Calculated properties

ordered Mg<sub>0.25</sub>Cd<sub>0.75</sub>Te in Pmm2
functional: r²SCAN
remark: without LO-TO splitting
highest phonon wavenumber at q = 0 (without LO–TO splitting): 252 cm-1